First-principles data

According to DFT (r2SCAN), CuScS2 (space group Pnma) has a mean Bader charge (Cu) of 0.51 e, a mean Bader charge (Sc) of 1.85 e and a mean Bader charge (S) of -1.18 e.